First-principles data

HISS predicts that a single water molecule incorporated molecularly or as two hydroxyl groups in amorphous indium gallium zinc oxide (In:Ga:Zn = 1:1:4) (remark: a learned potential made the glass; not checked against measurements, and a related check on crystals missed) has a standard deviation of the dissociation energy into two hydroxyls over sites next to voids of 0.50 eV.